Computed values

crystal & space group & method & CIELAB lightness & redness (a*) & CIELAB b* & C* (CIELAB color) \\
\hline
Cu$_4$AuZn & P6/mmm & DFT (r2SCAN) & 86 & 5 & 12 & 13 \\